1. Ag3Ti2 [I4/mmm, no. 139]: DFT (r2SCAN) density of electronic states g(E) within roughly 0.2 eV on either side of the Fermi level 0.612 states/eV per atom, spin polarisation of the electronic states near the Fermi level -0.02 %, largest atomic spin magnetic moment 0.920 μ_B
2. MnGeSe4 [C2/m], on the lattice of MnGeS4: rVV10 density of electronic states g(E) within roughly 0.2 eV on either side of the Fermi level 0.417 states/eV per atom, spin polarisation of the electronic states near the Fermi level -3.04 %, Hill-averaged shear modulus GH 24.25 GPa, isotropic Young's modulus in the Voigt–Reuss–Hill (VRH) scheme 66.56 GPa, largest atomic spin magnetic moment 2.523 μ_B, Poisson's ratio (Hill) 0.372
3. Ga3Nb4 [P6/mmm, no. 191]: AM05 density of electronic states g(E) within roughly 0.2 eV on either side of the Fermi level 0.851 states/eV per atom
4. Ni3PdSi2 [P-6m2, no. 187]: TM density of electronic states g(E) within roughly 0.2 eV on either side of the Fermi level 0.578 states/eV per atom
5. LuNiC2 [P4/nmm], on the lattice of ScNiC2: DFT (r2SCAN) density of electronic states g(E) within roughly 0.2 eV on either side of the Fermi level 0.367 states/eV per atom, Hill-averaged shear modulus GH 127.8 GPa, isotropic Young's modulus in the Voigt–Reuss–Hill (VRH) scheme 328.1 GPa, C11 404.7 GPa, C12 216.7 GPa, C13 132.1 GPa
6. PtTe2 [P-3m1], -1% biaxial strain in the (0001) plane: OFR2 density of electronic states g(E) within roughly 0.2 eV on either side of the Fermi level 0.422 states/eV per atom, Fermi velocity averaged over the Fermi surface 5.202 10⁵ m/s, strain-induced change in total energy 2.585 meV atom⁻¹, half-trace of the in-plane stress tensor (compression negative) -1.715 GPa
7. BaMgNi5P2 [P4/mmm, no. 123], -0.5% uniaxial strain along [110]: DFT (r2SCAN) density of electronic states g(E) within roughly 0.2 eV on either side of the Fermi level 0.626 states/eV per atom, strain-induced change in total energy 0.003 meV atom⁻¹, applied uniaxial stress (σ > 0 for tension) -0.056 GPa
8. TiAu2 [I4/mmm], -1.5% biaxial strain in the (110) plane: DFT (PBEsol) density of electronic states g(E) within roughly 0.2 eV on either side of the Fermi level 0.610 states/eV per atom, Fermi velocity averaged over the Fermi surface 1.952 10⁵ m/s, spin polarisation of the electronic states near the Fermi level 30.07 %, largest atomic spin magnetic moment 0.181 μ_B, half-trace of the in-plane stress tensor (compression negative) -6.430 GPa
9. AuIn2Ni2 [I4mm, no. 107]: DFT (r2SCAN) density of electronic states g(E) within roughly 0.2 eV on either side of the Fermi level 0.849 states/eV per atom
10. NbS6SnZr [P3m1, no. 156]: optPBE-vdW density of electronic states g(E) within roughly 0.2 eV on either side of the Fermi level 0.309 states/eV per atom
11. Cu3NiPt4 [P4/mmm, no. 123]: hybrid DFT (HSE06) density of electronic states g(E) within roughly 0.2 eV on either side of the Fermi level 0.332 states/eV per atom, spin polarisation of the electronic states near the Fermi level -6.36 %, largest atomic spin magnetic moment 1.326 μ_B
12. PdPt2Se6 [P-31m, no. 162], +0.75% shear strain between [11-20] and [1-100]: BEEF-vdW density of electronic states g(E) within roughly 0.2 eV on either side of the Fermi level 0.275 states/eV per atom, strain-induced change in total energy 0.171 meV atom⁻¹, shear stress 0.331 GPa